Calculated properties

Task: estimate the DFT-r2SCAN result for sulvanite NbCu3Te4.
Answer: mean atomic volume 26.5 Å^3/atom

Q: What does DFT-HSE06 give for Rb3CoH6 [Fm-3m] (+2.4% biaxial strain in the (111) plane)?
A: The unit-cell edge length a is 8.635 Å, the mass per unit volume is 3.319 g/cm3, the mean nearest-neighbor separation is 1.974 Å, the shortest H–neighbor distance in the first coordination shell is 1.571 Å, the maximum distance from H to its first-shell neighbors is 1.571 Å and the out-of-plane strain normal to (111) is -1.574 %.

Q: What does PBEsol+DMFT give for TaFe7 [Fm-3m] (on the lattice of TaPd7)?
A: The theoretical electronic band gap is 0.00 eV.

Q: What does DD-r²SCANH give for Ti2FePdAs2 [I-42d] (at 2.5 GPa)?
A: The theoretical E_g^dir is 1.257 eV.

Task: estimate the DFT-r2SCAN result for HfTaNb4B8 [C2/m] (+2.25% biaxial strain in the (001) plane).
Answer: mean density of states in a window of roughly ±0.4 eV centred on E_F 0.251 states/eV per atom, E(ε) − E(0) 21.13 meV atom⁻¹ and average in-plane normal stress (+ tensile, − compressive) 13.70 GPa

Q: What does DFT-r2SCAN give for HfWO4 [P4/nmm] (+2% biaxial strain in the (001) plane)?
A: The theoretical electronic band gap is 0.00 eV.

Q: What does r²SCAN+rVV10 give for ordered AlAs0.75Sb0.25 [P-4m2]?
A: The E_onset (α = 10 μm⁻¹) is 2.916 eV, the power reflection coefficient at 589 nm is 30.29 %, the optical constant n at 589 nm is 3.447, the extinction coefficient at 589 nm is 0.054, the optical constant n at 193 nm is 1.200 and the extinction coefficient at 193 nm is 2.594.

Q: What does DFT-PBEsol give for Ba2Cu2Cd2Te5 [P1]?
A: The mean atomic volume is 30.3 Å^3/atom.

Q: What does DFT-HSE06 give for Ta3W [Immm]?
A: The mean atomic volume is 17.5 Å^3/atom.

Task: estimate the HISS result for Fe5Cd [Cmmm] (on the lattice of Fe5Zn) (remark: doubtful: it relaxed to a cell whose proportions differ from the given one's by over 8%).
Answer: mean density of states in a window of roughly ±0.2 eV centred on E_F 0.275 states/eV per atom, spin polarisation of the electronic states near the Fermi level -21.84 % and largest atomic spin magnetic moment 3.194 Bohr magnetons

Q: What does DFT-r2SCAN give for Li2MgBr4 [Cmmm] (+0.8% uniaxial strain along [010])?
A: The E(ε) − E(0) is 0.123 meV atom⁻¹ and the uniaxial normal stress (compression negative) is 0.224 GPa.

Task: estimate the DFT-HSE06 result for Ba2ScAgO4 [P4/mmm].
Answer: theoretical electronic band gap 3.22 eV

Q: What does SevenNet-l3i5 (machine-learned potential) give for K2PdF3I [Amm2]?
A: The heat of formation is -1.91 eV/atom.

Q: What does DFT-HSE06 give for Au4Ag4Sn [I4/mmm]?
A: The mean atomic volume is 18.2 Å^3/atom.

Q: What does HSE06+D3 give for SiI3At [Pmn21] (at 6 GPa)?
A: The mean atomic volume is 32.4 Å^3/atom.

Task: estimate the DFT (LDA) result for Co3Pt2 [P-3m1] (on the lattice of Co3Ni2).
Answer: mean density of states in a window of roughly ±0.2 eV centred on E_F 1.879 states/eV per atom and largest atomic spin magnetic moment 0.618 Bohr magnetons